Simulation summary

RhCoCa3O6 (P-1, No. 2); r²SCAN+U; pressure derivative of the band gap: -10.9 meV/GPa; computed volume deformation potential of the band gap aV: 1.38 eV; computed direct band gap deformation potential ∂Eg,dir/∂ln V: 1.00 eV; d ln M/d ln V: 0.01; bulk modulus of elasticity: 126 GPa
CrP5O15 (Pc); r²SCAN+U+rVV10; pressure derivative of the band gap: -118 meV/GPa; computed volume deformation potential of the band gap aV: 1.18 eV; computed direct band gap deformation potential ∂Eg,dir/∂ln V: 1.09 eV; d ln M/d ln V: 0.25; bulk modulus of elasticity: 10.0 GPa
chromium antimonate (CrSbO4) (Cmmm, No. 65); r²SCAN+U; pressure derivative of the band gap: 18.1 meV/GPa; computed volume deformation potential of the band gap aV: -3.96 eV; computed direct band gap deformation potential ∂Eg,dir/∂ln V: -3.98 eV; d ln M/d ln V: 0.15; bulk modulus of elasticity: 218 GPa
Bi2PbBaK2 (Pmc21, No. 26); r²SCAN+rVV10; pressure derivative of the band gap: -6.8 meV/GPa; computed volume deformation potential of the band gap aV: 0.15 eV; computed direct band gap deformation potential ∂Eg,dir/∂ln V: -0.55 eV; bulk modulus of elasticity: 21.6 GPa
Mg2VN3 (C2/c); r²SCAN; pressure derivative of the band gap: -1.2 meV/GPa; computed volume deformation potential of the band gap aV: 0.19 eV; computed direct band gap deformation potential ∂Eg,dir/∂ln V: -0.87 eV; bulk modulus of elasticity: 160 GPa
K4B10O15(OH)4 (C2/c); r²SCAN; pressure derivative of the band gap: 154 meV/GPa; computed volume deformation potential of the band gap aV: -5.33 eV; computed direct band gap deformation potential ∂Eg,dir/∂ln V: -5.52 eV; bulk modulus of elasticity: 34.6 GPa
Ba3Mo2O6N2 (R-3m); r²SCAN; pressure derivative of the band gap: 4.0 meV/GPa; computed volume deformation potential of the band gap aV: -0.29 eV; computed direct band gap deformation potential ∂Eg,dir/∂ln V: 0.13 eV; bulk modulus of elasticity: 72.9 GPa
YbAl2S4 (Cccm); r²SCAN; pressure derivative of the band gap: -59.4 meV/GPa; computed volume deformation potential of the band gap aV: 2.60 eV; computed direct band gap deformation potential ∂Eg,dir/∂ln V: 2.61 eV; bulk modulus of elasticity: 43.8 GPa